Calculated properties

- a shorted capacitor of wurtzite Al0.67Sc0.33N (0001) between MoO2-ended SrMoO3(001) electrodes, 8 cation planes thick, ordered alloy with zigzag chains of the rarer cation, cubic perovskite SrMoO3 strained to fit the film, single domain, polarity named as it started, at the interface that the polarization points away from: r2SCAN+rVV10 (remark: not checked against measurements; the film didn't stay uniform, so its phase and any polarization are only the starting ones; an electrode reconstructed; an interface reacted) Sc(film)–O(electrode) contacts per unit interface area 4.8 per nm², minimum d(Sc–O) across the interface (film Sc, electrode O) 2.05 Å, average Sc(film)–O(electrode) bond length 2.36 Å, N(film)–Sr(electrode) contacts per unit interface area 2.4 per nm², minimum d(N–Sr) across the interface (film N, electrode Sr) 2.86 Å, average N(film)–Sr(electrode) bond length 2.91 Å